DFT results

formula & system & functional & remark & electric quadrupole coupling constant C_Q of the O-17 nucleus [MHz] \\
\hline
a-InZnO (In:Zn = 1:3) & O atom (bonded to 4 Zn; to 5 Zn without the defect; 2.29 Å from the defect) at an O vacancy (charge +2; the missing O was bonded to 4 Zn; nearest metals Zn at 1.8 Å, Zn at 1.9 Å, Zn at 2.0 Å, Zn at 2.1 Å and Zn at 3.0 Å) & HSE06 on r2SCAN geometries & such values missed their lab check; a learned potential made the glass & -2.79 \\
a-InZnO (In:Zn = 2:1) & O atom (bonded to 2 In and 2 Zn; 3.77 Å from the defect) at an O vacancy holding two H (charge +2; as one H on metal and a hydroxyl; the missing O was bonded to 3 In and 1 Zn; nearest metals In at 2.1 Å, In at 2.1 Å, In at 2.6 Å, Zn at 2.9 Å and In at 3.2 Å) & LAK on r2SCAN geometries & such values missed their lab check; a learned potential made the glass & 1.37 \\